Simulation summary

r2SCAN+SOC run on InMnTi₂ in P4/mmm, tetragonal, Zn-for-In substitution (ZnIn), 1 out of 8 (remark: doubtful: it includes the strain energy of another functional's geometry) finished: substitutional energy = -0.09 eV
r²SCAN run on Ca2NbPt3Ge4 in C222, Al substituting for Ge (site 3 of 3), 1 in 12 finished: substitutional energy = 0.63 eV